compound & space group & system & theory & zinc-67 nuclear quadrupole coupling constant (NQCC) [MHz] & spin density integrated over the atom's Voronoi cell [electrons] \\
\hline
ZnO & - & complex of a zinc monovacancy and a copper dopant on a zinc site, charge -1, spin 1, about Cs symmetry, nucleus: Zn with 4 O at 1.94 to 1.99 Å, 3.21 Å from the atom with the most spin, mean of 2 alike & DD-PBE0 on HSE06 geometries & 8.23 & 0.005 \\
InGaZnO₄ & P2/m & complex of zinc on the gallium site and zinc on the gallium site, Ga and Zn ordered in rows, charge +1, spin 3/2, about Cs symmetry, nucleus: Zn with 5 O at 1.96 to 2.07 Å, part of the defect, 2.0 Å from the atom with the most spin & DD-PBE0 on HSE06 geometries & -25.0 & -0.011 \\